antiperovskite Mg3NAs [Pm-3m], at 2.5 GPa by DFT (PBEsol) -> calculated smallest direct gap 1.561 eV
ZnMg$_{2}$O$_{3}$ [I4/mmm], at 8 GPa by HSE03 -> calculated smallest direct gap 5.316 eV
ordered Sc$_{0.25}$In$_{0.25}$Al$_{0.5}$N [R$\bar{3}$m], at 5 GPa by hybrid DFT (HSE06) -> calculated smallest direct gap 3.626 eV
CuInS$_{2}$ [P3m1] by hybrid DFT (HSE06) -> calculated smallest direct gap 1.750 eV [expt.: CuInS2 (I-42d): band gap 1.55 eV (bulk)]